Within HSE06 hybrid DFT, AuK5O2S in No. 123 is found to have a ρ of 3.031 g/cm³, a mean nearest-neighbour distance of 2.505 Å, a lattice constant a of 5.245 Å, a unit-cell edge length c of 9.091 Å and a ⟨dNN⟩ (S site, 12-fold coordination) of 3.522 Å.
Within HISS, InAl3PAsSb2 in No. 38 is found to have an electron effective mass of 0.21 m_e.
ZnCd3Se4 in No. 215 was studied in DFT (PBEsol), where its theoretical VBM–CBM gap equals 0.6 eV.
Within rVV10, PbGe5P6 in Cm is found to have a K0 of 41 GPa.
Cs2MoF5 in P4/mmm was studied in HISS (remark: not the ground state), where its theoretical VBM–CBM gap equals 4.6 eV.
Within r2SCAN meta-GGA, Cd2BaGe2 in No. 139 is found to have a N(E) within ~0.2 eV of EF of 0.271 states/eV per atom.
MoTiGe2 in No. 44 was studied in r2SCAN meta-GGA, where its N(E) within ~0.2 eV of EF equals 0.646 states/eV per atom, its mean Fermi speed equals 4.049 10⁵ m/s, its orientationally averaged unscreened plasma frequency equals 4.850 eV and its orientationally averaged ρλ figure of merit equals 10.94 10⁻¹⁶ Ω m².
Within r2SCAN meta-GGA, InSc2Mg in No. 225 is found to have a c44 of 71.55 GPa and a Poisson's ratio νH in the Hill approximation of 0.271.
Within WC, In2AuPt5 in No. 139 (remark: doubtful: it includes the strain energy of another functional's geometry) is found to have a formation energy per atom of -0.3 eV per atom.
HfSnS2Se2 in No. 156 (with the lattice vectors of SnPtS2Se2) was studied in rVV10, where its theoretical VBM–CBM gap equals 0.3 eV.
Within DFT (PBEsol), Pd3Ca2Sb in No. 166 is found to have a formation energy per atom of -0.8 eV per atom.
Within r2SCAN meta-GGA, Li7Ni in No. 225 is found to have a N(E) within ~0.2 eV of EF of 0.405 states/eV per atom.
La2PtAl3 in R-3m was studied in DFT (PBEsol), where its K0 equals 90 GPa.
Within PBEsol+D3(BJ), Tl2Se5 in No. 87 is found to have a reciprocal of the direction-averaged inverse hole effective mass of 0.500 m_e.
Within GAM, Hg3Cd4S6Se in No. 160 (under 2 GPa pressure) is found to have a volume of 27 Å^3/atom.
TaHfK2O6 in No. 225 was studied in DFT (PBEsol), where its formation energy per atom equals -2.6 eV per atom.
Within r2SCAN meta-GGA, MoYRa2O6 in No. 225 (+0.75% (001) biaxial strain) is found to have a volume of 15 Å^3/atom.
Within TASK, K2LiI2Br in Immm (remark: doubtful) is found to have a reciprocal of the direction-averaged inverse hole effective mass of 1.482 m_e.
TiRhAl2 in P4mm was studied in DFT (PBEsol), where its formation energy per atom equals -0.6 eV per atom.
Within DFT (PBEsol), alpha-zinc pyrovanadate (remark: without LO-TO splitting) is found to have a maximum zone-center phonon frequency (no LO-TO splitting) of 964 cm^-1.
orthorhombic tungsten diphosphide (-1% (100) biaxial strain) was studied in MACE-MPA-0 (machine-learned potential), where its energy relative to the unstrained structure equals 3.777 meV atom⁻¹ and its mean biaxial stress (tension positive) equals -4.227 GPa.
Within PBEsol+DMFT, NbTe2H in No. 160 is found to have a maximum dynamically screened moment of a d shell in the paramagnetic state of 0.019 μ_B and a largest unscreened (instantaneous) d-shell local moment of 1.701 μ_B.
Nb2NaCsO6 in No. 6 was studied in r2SCAN meta-GGA (remark: doubtful), where its reciprocal of the direction-averaged inverse hole effective mass equals 1.614 m_e.
Zr2TaN3 in Immm was studied in r2SCAN meta-GGA, where its lowest ω_opt(Γ) (< 0 if imaginary) equals 64.50 cm^-1.